{"formula": "polar orthorhombic (Pca21) ZrO2 with Er on 18.8% of the cation sites and compensating vacancies on 4.69% of the O sites", "case": "stress-free, one quasi-random Zr26Er6O61 cell", "xc": "HSE06", "remark": "not checked against measurements; the polar phase is strongly distorted; a more distorted form of the stress-free polar phase is lower", "Hill bulk modulus [GPa]": 190, "Hill shear modulus [GPa]": 82}
{"formula": "amorphous mixed oxide of indium, gallium and zinc in the atomic proportions 3:2:1", "case": "In atom (neighbours O at 2.10, 2.11, 2.12, 2.14 and 2.23 Å; nearest metal Ga at 3.05 Å; 2.47 Å from the defect) at interstitial H (charge 0; as H on metal; nearest metals Ga at 1.9 Å, In at 2.4 Å, In at 2.5 Å, In at 2.6 Å and Ga at 2.9 Å)", "xc": "r2SCAN", "remark": "a learned potential made the glass; this method's Ga and In couplings were 30 to 70% too small in two measured radicals; the isotropic part lacks core polarization; this form is never the stable one in HSE06", "isotropic ¹¹⁵In hyperfine coupling [MHz]": -132, "principal ¹¹⁵In hyperfine value (smallest in size) [MHz]": -130, "principal ¹¹⁵In hyperfine value (middle in size) [MHz]": -132, "principal ¹¹⁵In hyperfine value (largest in size) [MHz]": -135}